Simulation summary

Calculations on PdO2 [R-3m] with r2SCAN+rVV10 yield an electron effective mass in the ab plane of 1.0 m_e and an electron effective mass along c of 1.5 m_e.
Calculations on K3Li2AuF9 [C2/m] with DFT (r2SCAN) yield an effective electron mass at 7° to the a* axis of 3.1 m_e, a m_e* along b of 5.3 m_e and a m_e* (7° from [001]) of 8.6 m_e.